Simulation summary

We ran r²SCAN+rVV10 on the ligand transfer O* + Hhfac → O-H* + hfac*, which hands hfac to a top Al atom (originally bonded to 3 O) on adsorbate-free amorphous Al2O3 (1.11 nm² cell) (remark: one patch of a glass that a learned potential made) and found that its r(O–Al) for the newly formed bond, product is 1.87 Å and its r(H–O) for the newly formed bond, product is 0.96 Å.